Computed values

Within r2SCAN meta-GGA, Mg2Te3O8 in C2/c, #15 is found to have a density-of-states mass of conduction electrons of 2.5 m0, an effective density of states in the conduction band at 300 K of 9.9e+19 cm^-3, a ΔE to next CB of 0.00 eV, a mh* of 1.7 m0, a density of states effective mass of holes of 3.7 m0 and a Nv at 300 K of 1.8e+20 cm^-3. Within r2SCAN meta-GGA, K2In2B2P4O18H2 in P-1, #2 is found to have a shear modulus of elasticity of 27.4 GPa, an elastic modulus (E) of 71.2 GPa, a lateral contraction ratio ν of 0.30, a volumetric mass density of 3.42 g/cm3, a modulus of hydrostatic compression of 54.7 GPa and a universal anisotropy index A^U of 2.6. Ba2ZnAl2 in Immm was studied in r2SCAN meta-GGA, where its μ_0M_s equals 0.052 T and its spin polarization of the density of states at the Fermi level equals 5 %. LiSr2OsO6 in Fm-3m was studied in r2SCAN meta-GGA, where its closest Os–O contact distance equals 1.88 angstrom, its closest Li–O contact distance equals 2.04 angstrom and its closest Sr–O contact distance equals 2.77 angstrom. HfAgCsTe2Se in P2_1/m, #11 was studied in r2SCAN+rVV10, where its cell volume per atom equals 31.2 Å³ per atom. SrBaSi4O4N4 in P1, #1 was studied in r2SCAN meta-GGA, where its shear modulus of elasticity equals 52.6 GPa, its elastic modulus (E) equals 134 GPa, its lateral contraction ratio ν equals 0.28, its volumetric mass density equals 4.05 g/cm3, its modulus of hydrostatic compression equals 92.4 GPa and its universal anisotropy index A^U equals 3.4. Zr2LaLiN4 in Cmcm, #63 was studied in r2SCAN meta-GGA, where its electric field gradient Vzz at Li equals -0.027 ×10²¹ V/m², its EFG asymmetry parameter η at the Li site equals 0.45, its magnitude of the Li quadrupole coupling constant equals 0.026 MHz, its highest zero-field quadrupole resonance frequency of the Li nuclei equals 0.013 MHz, its electric field gradient Vzz at La equals 7.93 ×10²¹ V/m² and its EFG asymmetry parameter η at the La site equals 0.94. Pu2RbBr5 in I4/mcm, #140 was studied in HSE06 hybrid DFT, where its calculated smallest direct gap equals 0.79 eV.